Within PET-OMAD-S (machine-learned potential), Hf2Ti3SiCN3 in Imm2 is found to have a mean atomic volume of 12.7 Å³ per atom. RuIr in R-3m was studied in DFT-PBEsol, where its mass per unit volume equals 17.77 g/cm3, its average nearest-neighbor distance equals 2.681 Å, its a-axis lattice constant equals 2.681 Å, its unit cell dimension c equals 13.21 Å and its mean bond length between the Ir site and its 12 nearest neighbours equals 2.686 Å. VZnAl4 in P6_322 was studied in DFT-PBE, where its a-axis lattice constant equals 4.905 Å and its unit cell dimension c equals 8.933 Å. Sn2SSe in Pmm2 (-1% uniaxial strain along [010]) was studied in DFT-PBEsol, where its lowest zone-centre optic mode frequency (negative when imaginary) equals -36.01 cm-1.